self-trapped holes (a peroxide at charge +2) in amorphous InGaZnO4 (cooled at 270 K/ps), Fermi level at the conduction band minimum, against the perfect film | DFT-r2SCAN (remark: a learned potential made the glass; not checked against measurements, and a related check on crystals missed) | standard deviation over sites at the top of the valence band of the formation energy (charge +2): 0.34 eV